When Si on Se's site in MgZn3Se4 (P-43m) (an ordered alloy, with the pure elements as reservoirs) is calculated with HSE06 (remark: not checked against measurements), the formation energy ΔEf with the Fermi level at the center of the bandgap is 4.63 eV, the energetically most favorable charge state, Fermi level halfway between VBM and CBM is 0.00 e, the formation energy (charge +4, Fermi level at VBM) is 1.71 eV, the formation energy (charge +2, Fermi level at VBM) is 2.90 eV, the formation energy (charge 0, Fermi level at VBM) is 4.63 eV and the formation energy (charge -1, Fermi level at VBM) is 6.11 eV.
We ran rev-vdW-DF2 with HSE06 band edges on aluminum-site gadolinium in monoclinic Al7BN8 (Cm, no. 8) (ordered alloy, 4b site with 4 N nearest neighbors at an average distance of 1.90 Å, chemical potentials set to those of the pure elements) (remark: not converged with the cell's size; the guest's 4f shell is frozen; not checked against measurements) and found that its formation energy ΔEf with the Fermi level at the center of the bandgap is 2.03 eV and its energetically most favorable charge state, Fermi level halfway between VBM and CBM is 0.00 e.
When Er on Si's site in HfSiO4 (I41/amd) (with the pure elements as reservoirs) is calculated with rev-vdW-DF2 with HSE06 band edges (remark: not converged with the cell's size; the guest's 4f shell is frozen; not checked against measurements), the formation energy ΔEf with the Fermi level at the center of the bandgap is 3.08 eV and the energetically most favorable charge state, Fermi level halfway between VBM and CBM is -1 e.
We ran rev-vdW-DF2 with HSE06 band edges on arsenic-site nitrogen in luzonite-type Ga0.75Al0.25As (ordered alloy, chemical potentials referenced to the elemental phases) (remark: not checked against measurements) and found that its formation energy ΔEf with the Fermi level at the center of the bandgap is 0.51 eV and its energetically most favorable charge state, Fermi level halfway between VBM and CBM is 0.00 e.
When I on S's site in galena (PbS) (Fm-3m) (with the pure elements as reservoirs) is calculated with rev-vdW-DF2 with HSE06 band edges (remark: not checked against measurements), the formation energy ΔEf with the Fermi level at the center of the bandgap is 0.74 eV and the energetically most favorable charge state, Fermi level halfway between VBM and CBM is 1 e.
We ran r2SCAN with HSE06 band edges on beryllium-site iron in wurtzite BeO (P6_3mc, no. 186) (μi = μi(pure element) for every species) (remark: not checked against measurements) and found that its formation energy ΔEf with the Fermi level at the center of the bandgap is 5.20 eV and its energetically most favorable charge state, Fermi level halfway between VBM and CBM is 0.00 e.
We ran HSE06 on zirconium-site tantalum in zircon-type O4SiZr (μi = μi(pure element) for every species) (remark: a hybrid suits this metal reservoir poorly; not checked against measurements) and found that its formation energy ΔEf with the Fermi level at the center of the bandgap is 2.23 eV, its energetically most favorable charge state, Fermi level halfway between VBM and CBM is 1 e, its formation energy (charge +1, Fermi level at VBM) is -1.00 eV, its formation energy (charge 0, Fermi level at VBM) is 3.73 eV and its formation energy (charge -1, Fermi level at VBM) is 10.03 eV.
We ran r2SCAN+rVV10 with HSE06 band edges on Ti on Ge's site in Ge4SeS3 (P-1) (an ordered alloy, on the 2i site with 3 S neighbours at a mean 2.44 Å, with the pure elements as reservoirs) (remark: not checked against measurements) and found that its formation energy ΔEf with the Fermi level at the center of the bandgap is -1.43 eV and its energetically most favorable charge state, Fermi level halfway between VBM and CBM is 0.00 e.
When Si on O's site in MgZnO2 (Pmc21) (an ordered alloy, on the 2a site with 2 Mg + 2 Zn neighbours at a mean 1.98 Å, with the pure elements as reservoirs) is calculated with r2SCAN with HSE06 band edges (remark: an unsure finite-size correction; not checked against measurements), the formation energy ΔEf with the Fermi level at the center of the bandgap is 3.27 eV and the energetically most favorable charge state, Fermi level halfway between VBM and CBM is 4 e.
We ran r2SCAN+rVV10 with HSE06 band edges on bismuth-site tin in rhombohedral Bi2Te3 (μi = μi(pure element) for every species) (remark: not checked against measurements) and found that its formation energy ΔEf with the Fermi level at the center of the bandgap is 0.16 eV and its energetically most favorable charge state, Fermi level halfway between VBM and CBM is -1 e.
We ran HSE06 on cadmium-site tin in zinc-blende CdTe (F-43m, no. 216) (μi = μi(pure element) for every species) (remark: not checked against measurements) and found that its formation energy ΔEf with the Fermi level at the center of the bandgap is 1.53 eV, its energetically most favorable charge state, Fermi level halfway between VBM and CBM is 1 e, its formation energy (charge +2, Fermi level at VBM) is 0.08 eV, its formation energy (charge +1, Fermi level at VBM) is 0.74 eV and its formation energy (charge 0, Fermi level at VBM) is 1.72 eV.
We ran r2SCAN+rVV10 with HSE06 band edges on the phosphorus interstitial in rhombohedral Bi3SbTe6 (R-3m, no. 166) (ordered alloy, chemical potentials referenced to the elemental phases) (remark: a lower state may be missing; not checked against measurements) and found that its formation energy ΔEf with the Fermi level at the center of the bandgap is 2.08 eV and its energetically most favorable charge state, Fermi level halfway between VBM and CBM is 1 e.
When Au on Ti's site in rhombohedral BaTiO3 (R3m) (with the pure elements as reservoirs) is calculated with HSE06 (remark: a hybrid suits this metal reservoir poorly; not checked against measurements), the formation energy ΔEf with the Fermi level at the center of the bandgap is 11.15 eV, the energetically most favorable charge state, Fermi level halfway between VBM and CBM is -1 e, the formation energy (charge +1, Fermi level at VBM) is 9.98 eV, the formation energy (charge -1, Fermi level at VBM) is 13.23 eV, the formation energy (charge -2, Fermi level at VBM) is 15.48 eV and the formation energy (charge -3, Fermi level at VBM) is 18.26 eV.
We ran rev-vdW-DF2 with HSE06 band edges on boron-site iridium in cubic BN (μi = μi(pure element) for every species) (remark: not converged with the cell's size; not checked against measurements) and found that its formation energy ΔEf with the Fermi level at the center of the bandgap is 13.07 eV and its energetically most favorable charge state, Fermi level halfway between VBM and CBM is 0.00 e.
We ran HSE06 on K on Dy's site in Dy2O3 (Ia-3) (on the 8a site with 6 O neighbours at a mean 2.28 Å, with the pure elements as reservoirs) (remark: the guest's 4f shell is frozen; not checked against measurements) and found that its formation energy ΔEf with the Fermi level at the center of the bandgap is 7.16 eV, its energetically most favorable charge state, Fermi level halfway between VBM and CBM is -2 e, its formation energy (charge 0, Fermi level at VBM) is 10.71 eV, its formation energy (charge -1, Fermi level at VBM) is 11.56 eV and its formation energy (charge -2, Fermi level at VBM) is 12.62 eV.
When zirconium-site strontium in ordered Hf0.5Zr0.5O2 (Cmmm, no. 65) (μi = μi(pure element) for every species) is calculated with rev-vdW-DF2 with HSE06 band edges (remark: not checked against measurements), the formation energy ΔEf with the Fermi level at the center of the bandgap is 3.99 eV and the energetically most favorable charge state, Fermi level halfway between VBM and CBM is -2 e.